an isolated pair of neutral Ne and Hg atoms, lowest electronic state found by scalar-relativistic r2SCAN -> HOMO level at 0.6 Å separation -5.39 eV, HOMO level at 0.7 Å separation -4.82 eV, HOMO level at 0.8 Å separation -4.06 eV, HOMO level at 0.9 Å separation -3.63 eV, HOMO level at 1 Å separation -3.35 eV, HOMO level at 1.1 Å separation -2.91 eV
pair of neutral Li and Ni atoms in vacuum, lowest of the calculated electronic states by scalar-relativistic r2SCAN -> HOMO level at 1.3 Å separation -3.93 eV, HOMO level at 1.4 Å separation -4.49 eV, HOMO level at 1.5 Å separation -4.54 eV, HOMO level at 1.6 Å separation -4.35 eV, HOMO level at 1.8 Å separation -3.74 eV
pair of neutral Ru and La atoms in vacuum, lowest of the calculated electronic states by scalar-relativistic r2SCAN -> HOMO level at 0.8 Å separation -2.95 eV, HOMO level at 0.9 Å separation -2.42 eV, HOMO level at 1 Å separation -2.74 eV, HOMO level at 1.1 Å separation -2.75 eV, HOMO level at 1.2 Å separation -2.67 eV, HOMO level at 1.3 Å separation -2.62 eV
pair of neutral Ni and Zn atoms in vacuum, lowest of the calculated electronic states by scalar-relativistic r2SCAN -> HOMO level at 0.25 Å separation -5.61 eV, HOMO level at 0.3 Å separation -5.13 eV, HOMO level at 0.35 Å separation -6.41 eV, HOMO level at 0.4 Å separation -6.37 eV, HOMO level at 0.45 Å separation -6.54 eV, HOMO level at 0.5 Å separation -6.61 eV
pair of neutral Sc and Lu atoms in vacuum, lowest of the calculated electronic states by scalar-relativistic r2SCAN -> HOMO level at 0.7 Å separation -4.77 eV, HOMO level at 0.8 Å separation -4.46 eV, HOMO level at 0.9 Å separation -4.39 eV, HOMO level at 1 Å separation -3.82 eV, HOMO level at 1.1 Å separation -3.82 eV, HOMO level at 1.2 Å separation -3.62 eV
pair of neutral Mg and Kr atoms in vacuum, lowest of the calculated electronic states by scalar-relativistic r2SCAN -> HOMO level at 3 Å separation -4.41 eV, HOMO level at 3.25 Å separation -4.56 eV, HOMO level at 3.5 Å separation -4.66 eV, HOMO level at 3.75 Å separation -4.72 eV
pair of neutral Na and V atoms in vacuum, lowest of the calculated electronic states by scalar-relativistic r2SCAN -> HOMO level at 0.15 Å separation -5.38 eV, HOMO level at 0.2 Å separation -4.07 eV, HOMO level at 0.25 Å separation -3.58 eV, HOMO level at 0.3 Å separation -3.66 eV, HOMO level at 0.35 Å separation -3.72 eV, HOMO level at 0.4 Å separation -4.89 eV
an isolated pair of neutral Be and Mo atoms, lowest electronic state found by scalar-relativistic r2SCAN -> HOMO level at 0.1 Å separation -4.45 eV, HOMO level at 0.125 Å separation -4.52 eV, HOMO level at 0.15 Å separation -4.58 eV, HOMO level at 0.2 Å separation -4.69 eV, HOMO level at 0.25 Å separation -4.71 eV, HOMO level at 0.3 Å separation -3.73 eV
pair of neutral Al and Kr atoms in vacuum, lowest of the calculated electronic states by scalar-relativistic r2SCAN -> HOMO level at 1.8 Å separation -2.64 eV, HOMO level at 2 Å separation -2.74 eV, HOMO level at 2.2 Å separation -2.84 eV, HOMO level at 2.4 Å separation -2.92 eV, HOMO level at 2.6 Å separation -3.00 eV, HOMO level at 2.8 Å separation -3.08 eV
pair of neutral Mg and Ti atoms in vacuum, lowest of the calculated electronic states by scalar-relativistic r2SCAN -> HOMO level at 0.15 Å separation -4.23 eV, HOMO level at 0.2 Å separation -3.83 eV, HOMO level at 0.25 Å separation -3.59 eV, HOMO level at 0.3 Å separation -3.22 eV, HOMO level at 0.35 Å separation -2.78 eV, HOMO level at 0.4 Å separation -5.46 eV
pair of neutral B and Y atoms in vacuum, lowest of the calculated electronic states by scalar-relativistic r2SCAN -> HOMO level at 1.5 Å separation -3.81 eV, HOMO level at 1.6 Å separation -3.44 eV, HOMO level at 1.8 Å separation -3.50 eV, HOMO level at 2 Å separation -3.89 eV
pair of neutral Mg and Ga atoms in vacuum, lowest of the calculated electronic states by scalar-relativistic r2SCAN -> HOMO level at 0.5 Å separation -6.35 eV, HOMO level at 0.6 Å separation -6.08 eV, HOMO level at 0.7 Å separation -5.51 eV, HOMO level at 0.8 Å separation -5.12 eV, HOMO level at 0.9 Å separation -5.10 eV, HOMO level at 1 Å separation -5.11 eV
pair of neutral He and Ni atoms in vacuum, lowest of the calculated electronic states by scalar-relativistic r2SCAN -> HOMO level at 0.6 Å separation -5.37 eV, HOMO level at 0.7 Å separation -5.04 eV, HOMO level at 0.8 Å separation -4.70 eV, HOMO level at 0.9 Å separation -4.38 eV, HOMO level at 1 Å separation -4.11 eV, HOMO level at 1.1 Å separation -3.87 eV
pair of neutral Cu and Sb atoms in vacuum, lowest of the calculated electronic states by scalar-relativistic r2SCAN -> HOMO level at 1.3 Å separation -5.24 eV, HOMO level at 1.4 Å separation -5.48 eV, HOMO level at 1.5 Å separation -5.65 eV, HOMO level at 1.6 Å separation -5.56 eV, HOMO level at 1.8 Å separation -5.36 eV, HOMO level at 2 Å separation -5.25 eV
pair of neutral Al and Zr atoms in vacuum, lowest of the calculated electronic states by scalar-relativistic r2SCAN -> HOMO level at 1.1 Å separation -3.20 eV, HOMO level at 1.2 Å separation -3.49 eV, HOMO level at 1.3 Å separation -3.20 eV, HOMO level at 1.4 Å separation -3.04 eV, HOMO level at 1.5 Å separation -2.94 eV, HOMO level at 1.6 Å separation -3.62 eV
pair of neutral Be and Tc atoms in vacuum, lowest of the calculated electronic states by scalar-relativistic r2SCAN -> HOMO level at 0.35 Å separation -4.94 eV, HOMO level at 0.4 Å separation -5.11 eV, HOMO level at 0.45 Å separation -4.81 eV, HOMO level at 0.5 Å separation -4.51 eV, HOMO level at 0.6 Å separation -4.13 eV, HOMO level at 0.7 Å separation -3.92 eV
an isolated pair of neutral Sb and Ta atoms, lowest electronic state found by scalar-relativistic r2SCAN -> HOMO level at 1.5 Å separation -4.43 eV, HOMO level at 1.6 Å separation -4.42 eV, HOMO level at 1.8 Å separation -4.77 eV, HOMO level at 2 Å separation -4.90 eV, HOMO level at 2.2 Å separation -4.96 eV, HOMO level at 2.4 Å separation -5.10 eV
an isolated pair of neutral Mn and Pb atoms, lowest electronic state found by scalar-relativistic r2SCAN -> HOMO level at 0.35 Å separation -2.32 eV, HOMO level at 0.4 Å separation -2.78 eV, HOMO level at 0.45 Å separation -3.57 eV, HOMO level at 0.5 Å separation -4.98 eV, HOMO level at 0.6 Å separation -4.75 eV, HOMO level at 0.7 Å separation -4.38 eV
an isolated pair of neutral K and Kr atoms, lowest electronic state found by scalar-relativistic r2SCAN -> HOMO level at 3.25 Å separation -2.42 eV, HOMO level at 3.5 Å separation -2.45 eV
an isolated pair of neutral Cl and Kr atoms, lowest electronic state found by scalar-relativistic r2SCAN -> HOMO level at 0.2 Å separation -4.99 eV, HOMO level at 0.25 Å separation -5.54 eV, HOMO level at 0.3 Å separation -5.86 eV, HOMO level at 0.35 Å separation -5.44 eV, HOMO level at 0.4 Å separation -4.44 eV, HOMO level at 0.45 Å separation -3.60 eV
pair of neutral Fe and Y atoms in vacuum, lowest of the calculated electronic states by scalar-relativistic r2SCAN -> HOMO level at 0.25 Å separation -3.57 eV, HOMO level at 0.3 Å separation -4.36 eV, HOMO level at 0.35 Å separation -5.22 eV, HOMO level at 0.4 Å separation -4.97 eV, HOMO level at 0.45 Å separation -4.95 eV, HOMO level at 0.5 Å separation -3.94 eV
an isolated pair of neutral Fe and Br atoms, lowest electronic state found by scalar-relativistic r2SCAN -> HOMO level at 1.2 Å separation -5.41 eV, HOMO level at 1.3 Å separation -5.30 eV, HOMO level at 1.4 Å separation -4.86 eV, HOMO level at 1.5 Å separation -4.58 eV, HOMO level at 1.6 Å separation -4.42 eV, HOMO level at 1.8 Å separation -4.29 eV
an isolated pair of neutral V and Xe atoms, lowest electronic state found by scalar-relativistic r2SCAN -> HOMO level at 1.3 Å separation -4.69 eV, HOMO level at 1.4 Å separation -4.26 eV, HOMO level at 1.5 Å separation -3.85 eV, HOMO level at 1.6 Å separation -3.55 eV, HOMO level at 1.8 Å separation -3.00 eV, HOMO level at 2 Å separation -2.75 eV
an isolated pair of neutral Te and Os atoms, lowest electronic state found by scalar-relativistic r2SCAN -> HOMO level at 0.4 Å separation -5.64 eV, HOMO level at 0.45 Å separation -5.22 eV, HOMO level at 0.5 Å separation -4.87 eV, HOMO level at 0.6 Å separation -2.55 eV, HOMO level at 0.7 Å separation -3.32 eV, HOMO level at 0.8 Å separation -4.07 eV